First-principles data

crystal	space group	method	remark	energy relative to the composition-weighted average of Ge7Si3 and Ge7Sn3 in their Cm forms [meV/atom]
ordered Ge0.7Sn0.2Si0.1	Imm2, No. 44	r2SCAN+rVV10	doubtful: it includes the strain energy of another functional's geometry	17.77